Simulation summary

Formula  Space group  System  Functional  Remark  Result
RuCp2 adsorbed on fluorinated monoclinic ZrO2(-111), with 18.0 F per nm²  -  coverage 0.75 per nm², intact  ωB97M-V//r²SCAN+rVV10  not checked against measurements; the surface is metastable, as it has a lower form; a bond of the surface opens  adsorption energy, defined as E(adsorbate/surface) − E(surface) − E(free adsorbate) -0.65 eV
free-standing (101) slab of polar orthorhombic (Pca21) HfO2 with 8 cation layers  -  c as the polar axis, uptake of 3 H2O per surface in a 36 Å² cell  r²SCAN+rVV10  this method missed its lab check; includes the effect of the field from its faces' net charge; it may have no barrier to the lower form; only metastable  total-energy change on adsorption per H2O added to the pristine slab (negative if stabilizing) -1.623 eV
the reaction Si2H6* → 2 SiH3* on Ru(0001) precovered with 5.9 O per nm²  -  1.02 nm² cell  rev-vdW-DF2  this method missed its lab check on clean surfaces' barriers; an adsorbate has partly split; it may split as it lands  activation energy from the adsorbed reactant 0.55 eV
pristine Cu(111)  -  reaction Ru(EtCp)2 → C14H17Ru* + H* (by C-H scission; Ru(EtCp)2 = bis(ethylcyclopentadienyl)ruthenium) at a full inhibitor layer of benzenethiol (bound by PhSH → C6H5S* + ½ H2; 5.4 per nm²), less one molecule per cell,, surface cell area 1.48 nm², p = 10 Pa  transition-state theory on r²SCAN+rVV10  not checked against measurements; an unconfirmed saddle; assumes that the H is carried off; the inhibitors move aside, over an unknown barrier; with estimated vibrations  base-10 logarithm of the per-site net rate in s⁻¹ at 150 °C, assuming no competing reactions -24.1; base-10 logarithm of the per-site net rate in s⁻¹ at 250 °C, assuming no competing reactions -19.6; base-10 logarithm of the per-site net rate in s⁻¹ at 350 °C, assuming no competing reactions -16.5
ZrCd  P4/nmm, tetragonal  r2SCAN lattice parameters and atomic positions  DFT-PBEsol  -  ballistic-limit conductance per cross-sectional area, current crossing the (001) plane 0.369 ×10¹⁵ S/m²; ballistic-limit conductance per cross-sectional area, current crossing the (100) plane 0.607 ×10¹⁵ S/m²; ballistic-limit conductance per cross-sectional area, current crossing the (110) plane 0.636 ×10¹⁵ S/m²; ballistic-limit conductance per cross-sectional area, current crossing the (101) plane 0.597 ×10¹⁵ S/m²; ballistic-limit conductance per cross-sectional area, current crossing the (111) plane 0.633 ×10¹⁵ S/m²
otherwise chlorine-terminated Ge(001) 2x1 surface  -  reaction H* + H* → H2(g) (recombinative desorption) at the two atoms of one dimer (Ge-H and Ge-H), 2.56 nm² surface cell  r²SCAN+rVV10  -  ZPE contribution to the activation energy -0.13 eV; zero-point energy correction to the reaction energy to the separated products -0.14 eV
cyclo[CH(SiI2)CHCHCHCH](ads) → C5H5(ads) + SiI2(ads) over Si-terminated CoSi2 (111)  -  -  RPBE//rev-vdW-DF2  not checked against measurements  ΔE_rxn (species adsorbed separately) -0.30 eV
ZrO2:Yb (Pca2₁, 6.25% cation-site substitution, 1.56% of O sites vacant for charge balance)  -  zero pressure, single Zr30Yb2O63 SQS realization, uniform (no nucleation or domain walls) switching through the tetragonal phase  DFT-PBEsol  not checked against measurements  energy barrier for polarization reversal 29.6 meV per formula unit; end-point energy difference of the switching path (final minus initial) at fixed dopant arrangement 9.4 meV per formula unit; spontaneous polarization P_s (half the switched charge along c) 49.4 μC/cm2
dissociation of adsorbed HCOOH into adsorbed HCOO and H on F-precovered Ir(111) (11.6 F atoms per nm²)  -  surface cell area 1.03 nm²  optB88-vdW//rev-vdW-DF2  the same calculation in rev-vdW-DF2 missed its lab check on clean surfaces' barriers; the barrier may be too high, as the path starts above the reactants' lowest state  activation energy from the adsorbed reactant 1.07 eV; reverse barrier referenced to the products adsorbed separately 1.15 eV; ΔE_TS relative to the clean surface (gas-phase reference for both) -0.35 eV
CC(O)CO on Mo(111)  -  -  rev-vdW-DF2  -  shortest adsorbate-to-substrate C–Mo bond distance 2.05 Å; shortest adsorbate-to-substrate O–Mo bond distance 2.12 Å; longest C-C bond length in the adsorbate 1.45 Å; max. C-O bond length (adsorbate) 1.38 Å
pristine W(100)  -  one impact of a neutral 8 eV He atom, θ = 0° from the surface normal, impact parameters b_1 = 1.46 Å and b_2 = 1.59 Å (both top-layer W), T_slab = 0 K, depth = 0 at the topmost host atom, negative above  r²SCAN molecular dynamics  one trajectory, not a mean  slab kinetic energy at 0.7 fs 0.00 eV; slab kinetic energy at 4 fs 0.00 eV; slab kinetic energy at 7.4 fs 0.00 eV; slab kinetic energy at 10.9 fs 0.00 eV; slab kinetic energy at 14.9 fs 0.02 eV; slab kinetic energy at 20.5 fs 0.15 eV
Ni2Si (dinickel silicide)  Pnma, orthorhombic  (100)-oriented surface, outer planes as cut: Si/Ni/Ni/Ni at depths of 0.0/0.2/0.9/1.3 Å, axes: 5.0 × 3.7 × 7.0 Å  rev-vdW-DF2  not checked against measurements  surface energy γ 2.54 J m⁻²
wurtzite GaN with Sc on 16.7% of the cation sites  -  (0001) film at -2% biaxial strain, one quasi-random Ga40Sc8N48 cell, single domain  DFT-PBEsol  not checked against measurements  elastic stiffness constant C11 324 GPa; elastic stiffness constant C12 154 GPa; elastic stiffness constant C13 119 GPa; elastic stiffness constant C33 339 GPa; elastic stiffness constant C44 72 GPa
CH3C(CH2)C(CH2)CH2* → CH3C(CH)C(CH2)CH2* + H* on the Al-terminated RuAl(100) surface  -  -  r²SCAN+rVV10//rev-vdW-DF2  the same calculation in rev-vdW-DF2 missed its lab check  activation energy from the adsorbed reactant 1.22 eV
cyclo[CCCHCHCHCH]* on Si-terminated TiSi(210) (b < c < a setting)  -  -  RPBE//rev-vdW-DF2  the same calculation in rev-vdW-DF2 missed its lab check  ΔE_form (ref. CH4(g) and H2(g)) 8.41 eV
substitution step from [MoO2F(OH)(H2O)2] + HF to [MoO2F2(H2O)2] + H2O in water  -  -  PBE0-D3(BJ)/SMD//B3LYP-D4 with no outer waters  not checked against measurements, and ωB97M-V/SMD's mean absolute error on binding constants is 8.1 log units  log K_eq at 25 °C 5.0